| crystal | system | theory | remark | charge state stable throughout the band gap of In₀.₅Ga₀.₅As [e] |
|---|---|---|---|---|
| interstitial H near the interface of Al2O3 on cation-terminated In0.5Ga0.5As(001) | 0.4 Å into the amorphous Al2O3 from interface 1, the upper cation-terminated (001) face of In0.5Ga0.5As against Al2O3, bonded to 1 O at charge +1, bonded to 1 In at charge -1 | HISS | one site in one model; shallow levels aren't counted | 1 |